Simulation summary

compound; method; remark; result
chalcopyrite AgInTe₂(001) on γ-AgI(100), lattice match 2; DFT-HSE06; not checked against measurements; "hole barrier from AgInTe₂ into AgI 0.37 eV; electron barrier from AgI into AgInTe₂ -1.10 eV"
hexagonal CdSe(112̄0) on tetragonal NbO₂(101); r2SCAN+rVV10 with HSE06 band edges; -; "hole barrier from CdSe into NbO₂ -0.98 eV; electron barrier from NbO₂ into CdSe -1.04 eV"
tetragonal BaCu₂O₂(001) on cubic ZnSe(100); r2SCAN+rVV10 with HSE06 band edges; -; "hole barrier from BaCu₂O₂ into ZnSe -0.31 eV; electron barrier from ZnSe into BaCu₂O₂ -0.07 eV"
tetragonal BaTiO₃(100) on cubic PbS(110); r2SCAN+rVV10 with HSE06 band edges; -; hole barrier from BaTiO₃ into PbS -2.55 eV
hexagonal InN(101̄0) on cubic Ge(111); r2SCAN+rVV10; this method missed its lab check; "hole barrier from InN into Ge -0.78 eV; electron barrier from Ge into InN -1.08 eV"
Pnnm FeP2(001) on P63/mmc AgCoO2(0001); r2SCAN+rVV10 with HSE06 band edges; -; "hole barrier from FeP₂ into AgCoO₂ 0.45 eV; electron barrier from AgCoO₂ into FeP₂ -0.73 eV"
tetragonal PbF₄(001) on trigonal BaZnO₂(011̄2); r2SCAN+rVV10 with HSE06 band edges; -; "hole barrier from PbF₄ into BaZnO₂ -2.95 eV; electron barrier from BaZnO₂ into PbF₄ -3.17 eV"
rhombohedral CaCN₂(011̄2) on cubic BaF₂(111); r2SCAN+rVV10 with HSE06 band edges; -; "hole barrier from CaCN₂ into BaF₂ 3.70 eV; electron barrier from BaF₂ into CaCN₂ -0.28 eV"
F-43m BeSe(100) on Pbam Pb3O4(100); r2SCAN+rVV10 with HSE06 band edges; -; "hole barrier from BeSe into Pb₃O₄ 0.76 eV; electron barrier from Pb₃O₄ into BeSe 2.36 eV"
rhombohedral B₆As(0001) on hexagonal GaS(0001); r2SCAN+rVV10 with HSE06 band edges; -; "hole barrier from B₆As into GaS -1.83 eV; electron barrier from GaS into B₆As -0.71 eV"
hexagonal MoS₂(0001) on rhombohedral YOF(0001); r2SCAN+rVV10 with HSE06 band edges; -; "hole barrier from MoS₂ into YOF 1.72 eV; electron barrier from YOF into MoS₂ -3.49 eV"
orthorhombic Ag₂O₃(010) on orthorhombic GeS(001); r2SCAN+rVV10 with HSE06 band edges; -; "hole barrier from Ag₂O₃ into GeS -0.39 eV; electron barrier from GeS into Ag₂O₃ -0.38 eV"